{"formula": "hexagonal NbCoP", "sg": "P-62m", "case": "(10-10) surface, 15.6 Å film", "xc": "DFT (PBEsol)", "surface energy per unit area [J m⁻²]": 2.90}
{"formula": "monoclinic SrCuMnTe3", "sg": "P21/m", "case": "(010) surface, 8.3 Å film", "xc": "MACE-MPA-0 (machine-learned potential)", "surface energy per unit area [J m⁻²]": 0.29}
{"formula": "γ-SrRh2As2", "case": "(100) surface, 8.1 Å film", "xc": "r2SCAN meta-GGA", "surface energy per unit area [J m⁻²]": 0.90}
{"formula": "Mg6In2Ga", "sg": "P-62m", "case": "(10-10) surface, 13.9 Å film", "xc": "HSE06 hybrid DFT", "remark": "doubtful: it includes the strain energy of another functional's geometry", "surface energy per unit area [J m⁻²]": 0.66}